At the r2SCAN+rVV10 and r2SCAN level, ordered GeSe0.5S0.5 (space group R3m) (remark: signs depend on the cell's orientation) shows a piezoelectric matrix element e15 (stress-charge form) of 0.08 C m⁻², a piezoelectric matrix element e22 (stress-charge form) of -0.62 C m⁻², a piezoelectric matrix element e31 (stress-charge form) of -0.35 C m⁻² and a piezoelectric matrix element e33 (stress-charge form) of 0.57 C m⁻².
According to r²SCAN, ferroelectric RDP (rubidium dihydrogen phosphate) (remark: signs depend on the cell's orientation) has a piezoelectric matrix element e15 (stress-charge form) of 0.00 C m⁻², a piezoelectric matrix element e24 (stress-charge form) of 0.01 C m⁻², a piezoelectric matrix element e31 (stress-charge form) of 0.10 C m⁻², a piezoelectric matrix element e32 (stress-charge form) of 0.08 C m⁻² and a piezoelectric matrix element e33 (stress-charge form) of -0.05 C m⁻².
According to r2SCAN+rVV10 and r2SCAN, BaGa2Se4 (barium gallium selenide) (space group I422) (remark: signs depend on the cell's orientation) has a piezoelectric matrix element e14 (stress-charge form) of -0.13 C m⁻².
According to r2SCAN+rVV10 and r2SCAN, AgInAl4Te8 (silver indium aluminum telluride) (space group C2) (remark: signs depend on the cell's orientation) has a piezoelectric matrix element e34 (stress-charge form) of -0.09 C m⁻² and a piezoelectric matrix element e36 (stress-charge form) of -0.02 C m⁻².
At the r²SCAN level, Na2MgSiO4 (space group Pc) (remark: signs depend on the cell's orientation) shows a piezoelectric matrix element e31 (stress-charge form) of 0.03 C m⁻², a piezoelectric matrix element e32 (stress-charge form) of -0.07 C m⁻², a piezoelectric matrix element e33 (stress-charge form) of 0.01 C m⁻² and a piezoelectric matrix element e35 (stress-charge form) of 0.33 C m⁻².
At the r2SCAN+U and HSE06 level, ZnFeSnF6 (space group C2) (remark: signs depend on the cell's orientation) shows a piezoelectric matrix element e34 (stress-charge form) of 0.61 C m⁻² and a piezoelectric matrix element e36 (stress-charge form) of -0.07 C m⁻².
At the r²SCAN level, stillwellite-type strontium borophosphate (remark: signs depend on the cell's orientation) shows a piezoelectric matrix element e11 (stress-charge form) of 0.21 C m⁻² and a piezoelectric matrix element e14 (stress-charge form) of -0.09 C m⁻².
At the r²SCAN level, Cd2SnGeP4 (space group I-4) (remark: signs depend on the cell's orientation) shows a piezoelectric matrix element e14 (stress-charge form) of 0.12 C m⁻², a piezoelectric matrix element e15 (stress-charge form) of -0.02 C m⁻², a piezoelectric matrix element e31 (stress-charge form) of -0.02 C m⁻² and a piezoelectric matrix element e36 (stress-charge form) of -0.03 C m⁻².
At the r2SCAN+U and HSE06 level, FeTa3(PO4)6 (space group R3) (remark: signs depend on the cell's orientation) shows a piezoelectric matrix element e11 (stress-charge form) of 0.00 C m⁻², a piezoelectric matrix element e14 (stress-charge form) of 0.05 C m⁻², a piezoelectric matrix element e15 (stress-charge form) of 0.04 C m⁻², a piezoelectric matrix element e22 (stress-charge form) of 0.05 C m⁻², a piezoelectric matrix element e31 (stress-charge form) of 0.06 C m⁻² and a piezoelectric matrix element e33 (stress-charge form) of -0.04 C m⁻².
According to r2SCAN and PBEsol+U, TlMnAs3S6 (space group P31c) (remark: signs depend on the cell's orientation) has a piezoelectric matrix element e11 (stress-charge form) of 0.07 C m⁻², a piezoelectric matrix element e15 (stress-charge form) of 0.02 C m⁻², a piezoelectric matrix element e31 (stress-charge form) of 0.06 C m⁻² and a piezoelectric matrix element e33 (stress-charge form) of 0.62 C m⁻².
At the r²SCAN level, InAsO3 (space group R3m) (remark: signs depend on the cell's orientation) shows a piezoelectric matrix element e15 (stress-charge form) of -0.46 C m⁻², a piezoelectric matrix element e22 (stress-charge form) of 0.58 C m⁻², a piezoelectric matrix element e31 (stress-charge form) of -0.43 C m⁻² and a piezoelectric matrix element e33 (stress-charge form) of -0.12 C m⁻².
According to r2SCAN+rVV10 and r2SCAN, W2SeS3 (space group P-6m2) (remark: signs depend on the cell's orientation) has a piezoelectric matrix element e22 (stress-charge form) of 0.00 C m⁻².
At the r2SCAN+U and HSE06 level, Ba3MgMo2O9 (barium magnesium molybdenum oxide) (space group C2) (remark: signs depend on the cell's orientation) shows a piezoelectric matrix element e14 (stress-charge form) of 0.18 C m⁻², a piezoelectric matrix element e16 (stress-charge form) of -0.10 C m⁻², a piezoelectric matrix element e21 (stress-charge form) of -0.58 C m⁻², a piezoelectric matrix element e22 (stress-charge form) of -0.18 C m⁻², a piezoelectric matrix element e23 (stress-charge form) of -1.04 C m⁻² and a piezoelectric matrix element e25 (stress-charge form) of 0.28 C m⁻².
At the r²SCAN level, CaAl2Si6O16 (space group P1) (remark: signs depend on the cell's orientation) shows a piezoelectric matrix element e11 (stress-charge form) of -0.14 C m⁻², a piezoelectric matrix element e12 (stress-charge form) of -0.19 C m⁻², a piezoelectric matrix element e13 (stress-charge form) of -0.01 C m⁻², a piezoelectric matrix element e14 (stress-charge form) of -0.01 C m⁻², a piezoelectric matrix element e15 (stress-charge form) of -0.01 C m⁻² and a piezoelectric matrix element e16 (stress-charge form) of -0.18 C m⁻².
At the r²SCAN level, NaI3O8 (space group P-4) (remark: signs depend on the cell's orientation) shows a piezoelectric matrix element e14 (stress-charge form) of -0.57 C m⁻², a piezoelectric matrix element e15 (stress-charge form) of -0.22 C m⁻², a piezoelectric matrix element e31 (stress-charge form) of -0.50 C m⁻² and a piezoelectric matrix element e36 (stress-charge form) of -0.36 C m⁻².
At the r2SCAN+rVV10 and r2SCAN level, Ca3GeSe4 (space group Pmm2) (remark: signs depend on the cell's orientation) shows a piezoelectric matrix element e15 (stress-charge form) of 1.52 C m⁻², a piezoelectric matrix element e24 (stress-charge form) of 0.32 C m⁻², a piezoelectric matrix element e31 (stress-charge form) of -0.06 C m⁻², a piezoelectric matrix element e32 (stress-charge form) of 0.23 C m⁻² and a piezoelectric matrix element e33 (stress-charge form) of 0.39 C m⁻².
According to r²SCAN, PON (space group I212121) (remark: signs depend on the cell's orientation) has a piezoelectric matrix element e14 (stress-charge form) of -0.08 C m⁻², a piezoelectric matrix element e25 (stress-charge form) of -0.15 C m⁻² and a piezoelectric matrix element e36 (stress-charge form) of -0.42 C m⁻².
According to r²SCAN, SrGeTeO6 (space group P312) (remark: signs depend on the cell's orientation) has a piezoelectric matrix element e14 (stress-charge form) of -0.07 C m⁻² and a piezoelectric matrix element e22 (stress-charge form) of -0.07 C m⁻².
According to r²SCAN, TaON (space group I41md) (remark: signs depend on the cell's orientation) has a piezoelectric matrix element e15 (stress-charge form) of -1.65 C m⁻², a piezoelectric matrix element e31 (stress-charge form) of -1.66 C m⁻² and a piezoelectric matrix element e33 (stress-charge form) of -1.18 C m⁻².
At the r2SCAN+rVV10 and r2SCAN level, LaGaSe2 (lanthanum gallium selenide) (space group Pm) (remark: signs depend on the cell's orientation) shows a piezoelectric matrix element e31 (stress-charge form) of -0.17 C m⁻², a piezoelectric matrix element e32 (stress-charge form) of -0.11 C m⁻², a piezoelectric matrix element e33 (stress-charge form) of 0.38 C m⁻² and a piezoelectric matrix element e35 (stress-charge form) of -0.03 C m⁻².
At the r²SCAN level, MoO3 (space group Pc) (remark: signs depend on the cell's orientation) shows a piezoelectric matrix element e11 (stress-charge form) of -1.94 C m⁻², a piezoelectric matrix element e12 (stress-charge form) of -1.07 C m⁻², a piezoelectric matrix element e13 (stress-charge form) of 2.24 C m⁻², a piezoelectric matrix element e15 (stress-charge form) of -0.06 C m⁻², a piezoelectric matrix element e24 (stress-charge form) of -0.17 C m⁻² and a piezoelectric matrix element e26 (stress-charge form) of -3.77 C m⁻².
According to r2SCAN+rVV10 and r2SCAN, In3AsTeSe2 (space group Cm) (remark: signs depend on the cell's orientation) has a piezoelectric matrix element e11 (stress-charge form) of 0.29 C m⁻², a piezoelectric matrix element e12 (stress-charge form) of 0.13 C m⁻², a piezoelectric matrix element e13 (stress-charge form) of -0.03 C m⁻², a piezoelectric matrix element e15 (stress-charge form) of 0.13 C m⁻², a piezoelectric matrix element e24 (stress-charge form) of 0.02 C m⁻² and a piezoelectric matrix element e26 (stress-charge form) of -0.04 C m⁻².
According to r²SCAN, LaPdSbO6 (space group P312) (remark: signs depend on the cell's orientation) has a piezoelectric matrix element e14 (stress-charge form) of -0.10 C m⁻² and a piezoelectric matrix element e22 (stress-charge form) of -0.42 C m⁻².
According to r²SCAN, BaAg2SnS4 (space group I222) (remark: signs depend on the cell's orientation) has a piezoelectric matrix element e14 (stress-charge form) of 0.03 C m⁻², a piezoelectric matrix element e25 (stress-charge form) of -0.11 C m⁻² and a piezoelectric matrix element e36 (stress-charge form) of -0.03 C m⁻².
According to r²SCAN, ZrTi2O6 (zirconium titanium oxide) (space group P1) (remark: signs depend on the cell's orientation) has a piezoelectric matrix element e11 (stress-charge form) of -0.48 C m⁻², a piezoelectric matrix element e12 (stress-charge form) of -0.74 C m⁻², a piezoelectric matrix element e13 (stress-charge form) of -0.48 C m⁻², a piezoelectric matrix element e14 (stress-charge form) of 0.07 C m⁻², a piezoelectric matrix element e15 (stress-charge form) of -0.09 C m⁻² and a piezoelectric matrix element e16 (stress-charge form) of -0.02 C m⁻².
According to r²SCAN, SrLa3MgAlO8 (space group Amm2) (remark: signs depend on the cell's orientation) has a piezoelectric matrix element e15 (stress-charge form) of 0.14 C m⁻², a piezoelectric matrix element e24 (stress-charge form) of 0.46 C m⁻², a piezoelectric matrix element e31 (stress-charge form) of 0.05 C m⁻², a piezoelectric matrix element e32 (stress-charge form) of 0.52 C m⁻² and a piezoelectric matrix element e33 (stress-charge form) of -0.13 C m⁻².
At the r²SCAN level, ScGa3N4 (space group Cm) (remark: signs depend on the cell's orientation) shows a piezoelectric matrix element e31 (stress-charge form) of -0.53 C m⁻², a piezoelectric matrix element e32 (stress-charge form) of 0.23 C m⁻², a piezoelectric matrix element e33 (stress-charge form) of 0.15 C m⁻² and a piezoelectric matrix element e35 (stress-charge form) of -0.12 C m⁻².
At the r2SCAN+rVV10 and r2SCAN level, Ga2SiTe (space group I-42d) (remark: signs depend on the cell's orientation) shows a piezoelectric matrix element e14 (stress-charge form) of 0.29 C m⁻² and a piezoelectric matrix element e36 (stress-charge form) of 0.33 C m⁻².
At the r2SCAN+U and HSE06 level, ZnCoCr4O8 (space group F-43m) (remark: signs depend on the cell's orientation) shows a piezoelectric matrix element e14 (stress-charge form) of -0.02 C m⁻².
At the r²SCAN level, LuYO3 (lutetium yttrium oxide) (space group C2) (remark: signs depend on the cell's orientation) shows a piezoelectric matrix element e14 (stress-charge form) of -0.01 C m⁻², a piezoelectric matrix element e16 (stress-charge form) of -0.04 C m⁻², a piezoelectric matrix element e21 (stress-charge form) of -0.05 C m⁻², a piezoelectric matrix element e22 (stress-charge form) of -0.03 C m⁻², a piezoelectric matrix element e23 (stress-charge form) of -0.03 C m⁻² and a piezoelectric matrix element e25 (stress-charge form) of 0.00 C m⁻².
At the PBEsol+U level, CrW2Se2S4 (space group R3m) (remark: signs depend on the cell's orientation) shows a piezoelectric matrix element e11 (stress-charge form) of -0.73 C m⁻², a piezoelectric matrix element e12 (stress-charge form) of 0.52 C m⁻², a piezoelectric matrix element e13 (stress-charge form) of 0.03 C m⁻², a piezoelectric matrix element e15 (stress-charge form) of 0.00 C m⁻², a piezoelectric matrix element e24 (stress-charge form) of 0.01 C m⁻² and a piezoelectric matrix element e26 (stress-charge form) of 0.34 C m⁻².
According to r²SCAN, Cu2CdSiTeSe3 (space group Cm) (remark: signs depend on the cell's orientation) has a piezoelectric matrix element e31 (stress-charge form) of 0.01 C m⁻², a piezoelectric matrix element e32 (stress-charge form) of -0.06 C m⁻², a piezoelectric matrix element e33 (stress-charge form) of 0.04 C m⁻² and a piezoelectric matrix element e35 (stress-charge form) of -0.02 C m⁻².